crystal & space group & functional & remark & result & lab value \\
\hline
Pt3ZnAl2 & P4/mmm & r²SCAN & metallic, and in good metals electrons carry most of the heat & bulk/shear modulus ratio 3.42; longitudinal elastic wave velocity (v_l) 4.51 km s⁻¹; shear wave velocity 2.07 km s⁻¹; v_m 2.33 km s⁻¹; T_D 286 K; κ_L,min 0.82 W/m-K & - \\
Cu1 Te1 Y2 & Cmcm & r²SCAN+rVV10 & - & atomic volume 25 Å^3/atom & - \\
Mo1 O5 Pa1 & C2/c & HSE & - & max abs(m) in Mo atomic spheres 0.49 μ_B & - \\
Ag1 F6 Pb1 Tl1 & P4_2nm & r²SCAN & - & DOS effective mass m_d* of the conduction band 5.7 m₀; effective density of states in the conduction band at 300 K 3.5e+20 cm⁻³; energy difference between the first and second conduction bands 0.00 eV; m_h* 6.4 m₀; DOS effective mass m*_DOS (holes) 18 m₀; hole effective density of states (Nv) at 300 K 1.9e+21 cm⁻³ & - \\
Bi2 Na2 O1 Sc2 & I4/mmm & r²SCAN & - & R at λ = 450 nm 36 %; R at λ = 550 nm 31 %; R at λ = 633 nm 29 %; R at λ = 650 nm 31 % & - \\
Ca3 P2 & P-3m1 & r²SCAN+rVV10 & - & enthalpy of formation -1.3 eV per atom & Ca3 P2 (phase not stated): formation enthalpy -120 kcal/mol \\
Au1 F6 H1 & C2 & HSE & - & calculated band gap 3.5 eV & - \\
C7H13IO5 & C2 & r²SCAN+rVV10 & - & energy spacing of the two uppermost valence bands 0.09 eV & - \\
La2 Sb4 Zn1 & P-4m2 & r²SCAN+rVV10 & - & enthalpy of formation -0.9 eV per atom & - \\
Be3 Nb1 & R-3m & r²SCAN & - & number of electrons in occupied 4d states per Nb atom 4.0; Nb 4d-band center vs. E_F (occupied states) -1.82 eV & - \\
As1 Se1 Sn2 & R-3m & r²SCAN+rVV10 & - & absorption cross section per particle volume (C_abs/V) for a small sphere immersed in water, 400 to 700 nm 8.2 μm²/μm³; absorption cross section per particle volume (C_abs/V) for a small sphere immersed in water, 700 to 1350 nm 4.8 μm²/μm³ & - \\
B1 Ni4 Pr1 & P6/mmm & r²SCAN & - & Drude plasma energy ħΩ_p 3.49 eV; rms electron group velocity at E_F 4.06 ×10⁵ m/s; electrical resistivity times electron MFP 17.3 ×10⁻¹⁶ Ω m²; lowest free-carrier plasma energy 2.58 eV; maximum Drude plasma frequency 4.81 eV; product of resistivity and electron mean free path along the most favourable axis 9.48 ×10⁻¹⁶ Ω m² & - \\